Simulation summary

According to HSE06, Ba₂GaAsP(100) surface in Pmmn (8.6 Å thick layer) has a calculated smallest direct gap of 1.580 eV. At the HSE06 level, the S_O defect (next to 2 Ta) in cubic pyrochlore Ca₂Ta₂O₇ (1 in every 28 substituted) shows a calculated widest gap near the Fermi level of 3.217 eV and a calculated gap between filled and empty levels of 3.217 eV. At the r²SCAN level, a neutral N vacancy in NbN in P-62m (36-atom cell, N-rich) shows a defect formation energy of 3.50 eV. According to HSE06, Co₃Ag₂Cu₂ intermetallic in I4mm (remark: doubtful: it includes the strain energy of another functional's geometry) has an energy of formation of 0.16 eV per atom. According to r²SCAN, a 2D sheet of Pb₂CdO₂I₂ in C2/m (1L nanosheet) has a mean electron mass of 0.41 electron masses. At the r²SCAN level, vanadium incorporated on the Ti sublattice (14-fold site) in Ti₁₀Sn₇ intermetallic in P-31m (1 in every 20 substituted) shows a substitution energy of 0.70 eV. At the r²SCAN level, a neutral O interstitial in Y3Zn2Ga in P4/mmm (24-atom cell, from the pure elements) shows a defect formation energy of -4.68 eV. According to LDA, the (11-20) surface of KTlO2 in R-3m (3.4 Å film) has an electron affinity of 3.19 eV.